Simulation summary

Formula & Symmetry & Case & Functional & Remark & Result & expt. \\
\hline
rock-salt SnSe & Fm-3m & - & r2SCAN+rVV10 & - & density ρ 6.13 g/cc; E$_{hull}$ (compound itself excluded from the hull) 40 meV per atom; atomization energy per atom 3.52 eV atom⁻¹; D(E$_{F}$) 0.01 per eV per atom & SnSe (Pnma): density = 6.179 g/cm³, cohesive energy = 619 kJ/mol, or 3.21 eV per atom (heats of formation) \\
NbFePbBaO$_{6}$ & Aem2 & - & r2SCAN+U & - & bulk modulus K 121 GPa & - \\
Ga$_{9}$Cu$_{37}$Si$_{6}$ & R3m & - & r2SCAN, for the best-conducting or the mean polarisation & above a zero of ε1 at 0.78 eV that is too damped to count & energy of the first plasmon for the polarisation of highest conductivity or averaged over polarisations 15.41 eV & - \\
Sn$_{3}$LaKSe$_{5}$ & R3m & - & DFT-r2SCAN & - & volume per atom 30 A^3/atom & - \\
Ta$_{2}$PbO$_{6}$ & C2/c & (31-1) surface plane & DFT-r2SCAN & - & γ$_{surf}$ 0.8 J/m² & - \\
Pd3Bi5Te & I4mm & - & DFT-PBEsol & - & volume per atom 24 A^3/atom & - \\
Zn$_{2}$HgAg$_{2}$ & I4mm & - & r2SCAN+rVV10 & - & ΔH$_{f}$ 0.0 eV atom⁻¹ & - \\
MgTm$_{5}$CaS$_{8}$ & Cmc2$_{1}$ & - & r2SCAN, from the optical spectrum & - & ω$_{p}$,intra 3.08 eV & - \\